Ta2TiNb3 (R-3m) by PET-OMat-S (machine-learned potential) → C$_{44}$ 34.96 GPa, VRH Poisson's ratio 0.381, longitudinal acoustic velocity (polycrystalline average) 4.660 km/s, polycrystalline shear wave velocity 2.041 km/s, θ$_{D}$^el 259.9 K
CsRb$_{2}$BiF$_{6}$ (No. 146) by SevenNet-0 (machine-learned potential) → C$_{44}$ 11.47 GPa, VRH Poisson's ratio 0.319, longitudinal acoustic velocity (polycrystalline average) 2.932 km/s, polycrystalline shear wave velocity 1.511 km/s, θ$_{D}$^el 175.1 K
Ba$_{2}$CN$_{2}$F$_{2}$ (No. 164) by PET-MAD-S 1.6 (machine-learned potential) → C$_{44}$ 3.94 GPa, VRH Poisson's ratio 0.404
MgIrCuGa (No. 216) by HSE12s → C$_{44}$ 85.88 GPa, VRH Poisson's ratio 0.371
ScZrIn (No. 194) by PET-OMat-S (machine-learned potential) → C$_{44}$ 40.70 GPa, VRH Poisson's ratio 0.290, longitudinal acoustic velocity (polycrystalline average) 4.478 km/s, polycrystalline shear wave velocity 2.435 km/s, θ$_{D}$^el 285.7 K
KScCdF$_{6}$ (No. 149) by PET-MAD-S 1.6 (machine-learned potential) → C$_{44}$ 17.45 GPa, VRH Poisson's ratio 0.314, longitudinal acoustic velocity (polycrystalline average) 4.144 km/s, polycrystalline shear wave velocity 2.157 km/s, θ$_{D}$^el 277.4 K
NaAsSe$_{2}$ (No. 166) by PET-OMat-S (machine-learned potential) → C$_{44}$ 21.47 GPa, VRH Poisson's ratio 0.252, longitudinal acoustic velocity (polycrystalline average) 3.979 km/s, polycrystalline shear wave velocity 2.292 km/s, θ$_{D}$^el 263.8 K
SrMgAu$_{2}$Sn (No. 119) by SevenNet-0 (machine-learned potential) → C$_{44}$ 13.28 GPa, VRH Poisson's ratio 0.397, longitudinal acoustic velocity (polycrystalline average) 2.983 km/s, polycrystalline shear wave velocity 1.234 km/s, θ$_{D}$^el 142.4 K
GaAlAsSb (R3m) by PET-OMat-S (machine-learned potential) → C$_{44}$ 29.23 GPa, VRH Poisson's ratio 0.248, empirical Vickers hardness estimate 4.751 GPa, longitudinal acoustic velocity (polycrystalline average) 4.568 km/s, polycrystalline shear wave velocity 2.644 km/s, θ$_{D}$^el 291.0 K
BaAgGe$_{3}$ (No. 107) by PET-OMAD-S (machine-learned potential) → C$_{44}$ 35.62 GPa, VRH Poisson's ratio 0.308, longitudinal acoustic velocity (polycrystalline average) 3.728 km/s, polycrystalline shear wave velocity 1.963 km/s, θ$_{D}$^el 231.9 K
MgCu$_{2}$Ga (No. 123) by SevenNet-l3i5 (machine-learned potential) (remark: doubtful: it relaxed to a cell whose proportions differ from the given one's by over 8%) → C$_{44}$ 34.94 GPa, VRH Poisson's ratio 0.364, longitudinal acoustic velocity (polycrystalline average) 4.448 km/s, polycrystalline shear wave velocity 2.058 km/s, θ$_{D}$^el 284.8 K
Zr2Au4ZnAl (P-3m1) by PET-OMat-S (machine-learned potential) → C$_{44}$ 44.86 GPa, VRH Poisson's ratio 0.351, longitudinal acoustic velocity (polycrystalline average) 3.968 km/s, polycrystalline shear wave velocity 1.899 km/s, θ$_{D}$^el 239.3 K
NaAg$_{3}$HfSe$_{4}$ (No. 215) by GGA-PBEsol → C$_{44}$ 7.24 GPa, longitudinal acoustic velocity (polycrystalline average) 2.922 km/s
HfCu$_{2}$Al (No. 194) by SevenNet-0 (machine-learned potential) → C$_{44}$ 37.29 GPa, VRH Poisson's ratio 0.391, longitudinal acoustic velocity (polycrystalline average) 4.690 km/s, polycrystalline shear wave velocity 1.986 km/s, θ$_{D}$^el 268.4 K
Ti3Ru4Ir (R-3m) by PET-MAD-S 1.6 (machine-learned potential) → C$_{44}$ 80.57 GPa, VRH Poisson's ratio 0.367, longitudinal acoustic velocity (polycrystalline average) 5.070 km/s, polycrystalline shear wave velocity 2.322 km/s, θ$_{D}$^el 320.7 K
MoVS$_{2}$Se$_{2}$ (No. 156) by HSE06+D3(BJ) → C$_{44}$ 25.08 GPa, max. atomic spin moment m$_{s}$ 1.064 μ_B, VRH Poisson's ratio 0.216
In$_{5}$Ga$_{2}$As$_{7}$ (No. 119) by GGA-PBEsol → C$_{44}$ 38.45 GPa, VRH Poisson's ratio 0.285, empirical Vickers hardness estimate 4.442 GPa, longitudinal acoustic velocity (polycrystalline average) 4.206 km/s, polycrystalline shear wave velocity 2.307 km/s, θ$_{D}$^el 256.6 K
EuMn2Bi2 (P-3m1) by PET-OMat-S (machine-learned potential) (remark: not the ground state) → C$_{44}$ 3.42 GPa, VRH Poisson's ratio 0.370, longitudinal acoustic velocity (polycrystalline average) 2.186 km/s, polycrystalline shear wave velocity 0.993 km/s, θ$_{D}$^el 109.0 K
Lu3C2 (P-3m1) by MACE-MPA-0 (machine-learned potential) → C$_{44}$ 22.17 GPa, VRH Poisson's ratio 0.307, longitudinal acoustic velocity (polycrystalline average) 3.823 km/s, polycrystalline shear wave velocity 2.018 km/s, θ$_{D}$^el 250.7 K
InGa3P3Bi (R3m) by MACE-MPA-0 (machine-learned potential) (remark: doubtful: the cell is unstable against strain in DFT) → C$_{44}$ 7.42 GPa, VRH Poisson's ratio 0.379, longitudinal acoustic velocity (polycrystalline average) 3.691 km/s, polycrystalline shear wave velocity 1.629 km/s, θ$_{D}$^el 188.8 K
HfZrGe$_{2}$O$_{8}$ (No. 82) by PET-MAD-S 1.6 (machine-learned potential) → C$_{44}$ 79.67 GPa, VRH Poisson's ratio 0.310, longitudinal acoustic velocity (polycrystalline average) 7.066 km/s, polycrystalline shear wave velocity 3.709 km/s, θ$_{D}$^el 566.0 K
K2Ag2SeTe (P-6m2) by N12 → C$_{44}$ 10.75 GPa, VRH Poisson's ratio 0.267, longitudinal acoustic velocity (polycrystalline average) 3.106 km/s, polycrystalline shear wave velocity 1.752 km/s, θ$_{D}$^el 187.3 K
GaAlBAs$_{3}$ (No. 156) by SevenNet-0 (machine-learned potential) → C$_{44}$ 29.55 GPa, VRH Poisson's ratio 0.303, empirical Vickers hardness estimate 4.906 GPa, longitudinal acoustic velocity (polycrystalline average) 5.005 km/s, polycrystalline shear wave velocity 2.658 km/s, θ$_{D}$^el 325.8 K
CaLiYIn (No. 216) by GGA-PBEsol → C$_{44}$ 38.94 GPa, VRH Poisson's ratio 0.229, longitudinal acoustic velocity (polycrystalline average) 4.396 km/s, polycrystalline shear wave velocity 2.607 km/s, θ$_{D}$^el 289.8 K
ScPdNiIn (No. 216) by GGA-PBEsol → C$_{44}$ 70.32 GPa, ħω_p (directional average) 5.502 eV, direction-averaged ρλ 9.531 10⁻¹⁶ Ω m², VRH Poisson's ratio 0.346, longitudinal acoustic velocity (polycrystalline average) 4.836 km/s, polycrystalline shear wave velocity 2.347 km/s
Ta2AgPt5 (P4/mmm) by SevenNet-0 (machine-learned potential) → C$_{44}$ 71.28 GPa, VRH Poisson's ratio 0.412, longitudinal acoustic velocity (polycrystalline average) 4.098 km/s, polycrystalline shear wave velocity 1.584 km/s, θ$_{D}$^el 211.8 K
HfFeCoGa (No. 216) by GGA-PBEsol → C$_{44}$ 113.7 GPa, VRH Poisson's ratio 0.271, longitudinal acoustic velocity (polycrystalline average) 5.468 km/s, polycrystalline shear wave velocity 3.066 km/s, θ$_{D}$^el 432.3 K
Zn5SSe4 (I-4m2) by PET-MAD-S 1.6 (machine-learned potential) → C$_{44}$ 41.72 GPa, VRH Poisson's ratio 0.291, longitudinal acoustic velocity (polycrystalline average) 4.536 km/s, polycrystalline shear wave velocity 2.464 km/s, θ$_{D}$^el 291.7 K
InNiSb (No. 216) by LDA → C$_{44}$ 31.23 GPa, VRH Poisson's ratio 0.343, longitudinal acoustic velocity (polycrystalline average) 4.264 km/s, polycrystalline shear wave velocity 2.087 km/s, θ$_{D}$^el 260.2 K
CdZn$_{4}$S$_{4}$Te (No. 160) by GGA-PBEsol → C$_{44}$ 22.36 GPa, VRH Poisson's ratio 0.319, longitudinal acoustic velocity (polycrystalline average) 4.628 km/s, polycrystalline shear wave velocity 2.384 km/s, θ$_{D}$^el 283.9 K
K3BiF6 (R3) by GGA-PBEsol → C$_{44}$ 11.83 GPa, highest zone-center phonon frequency of the computed cell 419.8 cm^-1, VRH Poisson's ratio 0.325, longitudinal acoustic velocity (polycrystalline average) 3.347 km/s, polycrystalline shear wave velocity 1.704 km/s, θ$_{D}$^el 209.8 K
LuTi$_{2}$Al$_{4}$ (No. 139) by PET-OMAD-S (machine-learned potential) → C$_{44}$ 53.45 GPa, highest zone-center phonon frequency of the computed cell 358.9 cm^-1, VRH Poisson's ratio 0.251, longitudinal acoustic velocity (polycrystalline average) 5.594 km/s, polycrystalline shear wave velocity 3.226 km/s, θ$_{D}$^el 410.5 K